Simulation summary

compound; symmetry; system; functional; remark; E_v-referenced +1/0 charge-state transition energy at +2% biaxial strain in the (001) plane, most favourable orientation [eV]
zinc-blende GaAs; F-43m; As on Ga's site next to Cu on Ga's site, in its lowest form at each charge; HSE06; a charge isn't stable at this strain; -0.018